According to DFT (r2SCAN), Al₁₉Ni₅U₃ (space group Cmcm) has a U 6d partial density of states at the Fermi level per eV per U atom of 0.38, a U 5f partial density of states at the Fermi level per eV per U atom of 1.14, a Ni 3d partial density of states at the Fermi level per eV per Ni atom of 0.18 and an Al 3p partial density of states at the Fermi level per eV per Al atom of 0.15.
According to DFT (r2SCAN), PSn (space group P4/mmm) has a Sn 5s partial density of states at the Fermi level per eV per Sn atom of 0.065, a Sn 5p partial density of states at the Fermi level per eV per Sn atom of 0.15 and a P 3p partial density of states at the Fermi level per eV per P atom of 0.24.
According to r²SCAN+rVV10, BiIn₃ (space group P4/mmm) has an In 5s partial density of states at the Fermi level per eV per In atom of 0.19, an In 5p partial density of states at the Fermi level per eV per In atom of 0.21, a Bi 6s partial density of states at the Fermi level per eV per Bi atom of 0.031 and a Bi 6p partial density of states at the Fermi level per eV per Bi atom of 0.75.
According to DFT (r2SCAN), Sc2MgIn (space group Pmmm) has a Sc 3d partial density of states at the Fermi level per eV per Sc atom of 1.10, an In 5s partial density of states at the Fermi level per eV per In atom of 0.016 and an In 5p partial density of states at the Fermi level per eV per In atom of 0.34.
At the r²SCAN+rVV10 level, BaBi₂HgK₂ (space group Pmc2₁) shows a Ba 5d partial density of states at the Fermi level per eV per Ba atom of 0.004, a Hg 5d partial density of states at the Fermi level per eV per Hg atom of 0.001, a Bi 6s partial density of states at the Fermi level per eV per Bi atom of 0.00 and a Bi 6p partial density of states at the Fermi level per eV per Bi atom of 0.036.
At the DFT (r2SCAN) level, PtSe₃Y₄ (space group Cmmm) shows an Y 4d partial density of states at the Fermi level per eV per Y atom of 0.77, a Pt 5d partial density of states at the Fermi level per eV per Pt atom of 0.11 and a Se 4p partial density of states at the Fermi level per eV per Se atom of 0.081.
According to DFT (r2SCAN), Pt₄SrZn₈ (space group I4/mmm) has a Sr 4d partial density of states at the Fermi level per eV per Sr atom of 0.67, a Pt 5d partial density of states at the Fermi level per eV per Pt atom of 0.20 and a Zn 3d partial density of states at the Fermi level per eV per Zn atom of 0.009.
At the DFT (r2SCAN) level, MnCo4Ge6 (space group I-42m) shows a Mn 3d partial density of states at the Fermi level per eV per Mn atom of 0.13, a Co 3d partial density of states at the Fermi level per eV per Co atom of 0.45, a Ge 4s partial density of states at the Fermi level per eV per Ge atom of 0.022 and a Ge 4p partial density of states at the Fermi level per eV per Ge atom of 0.14.
At the DFT (r2SCAN) level, Ga4Al5 (space group Cmmm) shows a Ga 4s partial density of states at the Fermi level per eV per Ga atom of 0.10, a Ga 4p partial density of states at the Fermi level per eV per Ga atom of 0.27 and an Al 3p partial density of states at the Fermi level per eV per Al atom of 0.21.
At the DFT (r2SCAN) level, Pt₄Sn₃Sr₂Ti (space group P4̄m2) shows a Sr 4d partial density of states at the Fermi level per eV per Sr atom of 0.38, a Ti 3d partial density of states at the Fermi level per eV per Ti atom of 0.75, a Pt 5d partial density of states at the Fermi level per eV per Pt atom of 0.23, a Sn 5s partial density of states at the Fermi level per eV per Sn atom of 0.035 and a Sn 5p partial density of states at the Fermi level per eV per Sn atom of 0.49.
At the DFT (r2SCAN) level, Ga₅Ni₂Sc₅ (space group C2/m) shows a Sc 3d partial density of states at the Fermi level per eV per Sc atom of 0.81, a Ni 3d partial density of states at the Fermi level per eV per Ni atom of 0.75, a Ga 4s partial density of states at the Fermi level per eV per Ga atom of 0.024 and a Ga 4p partial density of states at the Fermi level per eV per Ga atom of 0.49.
According to DFT (r2SCAN), Hf₃Ni₁₂Sc (space group P4/mmm) has a Sc 3d partial density of states at the Fermi level per eV per Sc atom of 0.054, a Hf 5d partial density of states at the Fermi level per eV per Hf atom of 0.061 and a Ni 3d partial density of states at the Fermi level per eV per Ni atom of 0.24.